First-principles data

crystal & case & method & remark & binding energy of occupied level 13, counted from the highest, with levels of like energy grouped [eV] & binding energy of occupied level 14, counted from the highest, with levels of like energy grouped [eV] & binding energy of occupied level 15, counted from the highest, with levels of like energy grouped [eV] & binding energy of occupied level 16, counted from the highest, with levels of like energy grouped [eV] & binding energy of occupied level 17, counted from the highest, with levels of like energy grouped [eV] & binding energy of occupied level 18, counted from the highest, with levels of like energy grouped [eV] \\
\hline
gaseous IrCp(NCMe) & name: (acetonitrile)(cyclopentadienyl)iridium & G0W0@ωB97X-D3(BJ)//ωB97X-D3(BJ) & not checked against measurements & 15.1 & 16.6 & 18.1 & 18.5 & 23.3 & 27.1 \\